Computed values

PBEsol+DMFT gives CrMo2Os6Si3 (Immm) a largest long-lived d-shell local moment in the paramagnetic state of 0.555 μ_B, an instantaneous d-shell moment (maximum over sites) of 1.902 μ_B and a mass enhancement m*/m of 1.145.

PBEsol+DMFT gives Zr2Fe2Ga (C2/m) a largest long-lived d-shell local moment in the paramagnetic state of 0.391 μ_B, an instantaneous d-shell moment (maximum over sites) of 1.819 μ_B and a mass enhancement m*/m of 1.341.

PBEsol+DMFT predicts that Cl6PdS2 (P-1, No. 2) (at 2 GPa) has a largest long-lived d-shell local moment in the paramagnetic state of 0.000 μ_B and an instantaneous d-shell moment (maximum over sites) of 0.812 μ_B.

PBEsol+DMFT predicts that D022 vanadium trialuminide (I4/mmm, No. 139) (+4.5% shear, axes [100] and [001]) has a largest long-lived d-shell local moment in the paramagnetic state of 0.169 μ_B, an instantaneous d-shell moment (maximum over sites) of 1.848 μ_B and a mass enhancement m*/m of 1.249.

PBEsol+DMFT predicts that Cu4Ni2Sb3Sn3 (R32, No. 155) has a largest long-lived d-shell local moment in the paramagnetic state of 0.040 μ_B, an instantaneous d-shell moment (maximum over sites) of 0.944 μ_B and a mass enhancement m*/m of 1.074.

PBEsol+DMFT predicts that LaNi (R-3m, No. 166) has a largest long-lived d-shell local moment in the paramagnetic state of 0.081 μ_B, an instantaneous d-shell moment (maximum over sites) of 1.011 μ_B and a mass enhancement m*/m of 1.154.

PBEsol+DMFT gives palladium (Fm-3m, No. 225) (biaxially strained by -0.8% in the (110) plane) a largest long-lived d-shell local moment in the paramagnetic state of 0.131 μ_B, an instantaneous d-shell moment (maximum over sites) of 0.733 μ_B and a mass enhancement m*/m of 1.283.

PBEsol+DMFT gives HfN4TiZr2 (Pmm2, No. 25) a largest long-lived d-shell local moment in the paramagnetic state of 0.154 μ_B, an instantaneous d-shell moment (maximum over sites) of 1.439 μ_B and a mass enhancement m*/m of 1.105.

PBEsol+DMFT gives CuGdGe2Mn (I-4m2, No. 119) (biaxially strained by -1.2% in the (100) plane) a largest long-lived d-shell local moment in the paramagnetic state of 2.894 μ_B and an instantaneous d-shell moment (maximum over sites) of 3.184 μ_B.

PBEsol+DMFT predicts that BCoPtY2 (P4/mmm, No. 123) has a largest long-lived d-shell local moment in the paramagnetic state of 0.369 μ_B, an instantaneous d-shell moment (maximum over sites) of 1.459 μ_B and a mass enhancement m*/m of 1.351.

PBEsol+DMFT predicts that B2LuRu2 (I4/mmm, No. 139) has a largest long-lived d-shell local moment in the paramagnetic state of 0.084 μ_B, an instantaneous d-shell moment (maximum over sites) of 1.485 μ_B and a mass enhancement m*/m of 1.096.

PBEsol+DMFT predicts that WCo3 (I4/mmm) has a largest long-lived d-shell local moment in the paramagnetic state of 0.449 μ_B, an instantaneous d-shell moment (maximum over sites) of 1.496 μ_B and a mass enhancement m*/m of 1.591.